PBEsol predicts that tetragonal perovskite barium titanium oxide has a relative total energy (Amm2 phase taken as zero) of 0.80 meV/atom.
rigid-ion Morse (force field) predicts that ordered Ba₀.₅Sr₀.₅ZrO₃ [#65] (remark: doubtful) has a relative total energy (Amm2 phase taken as zero) of 0.29 meV/atom.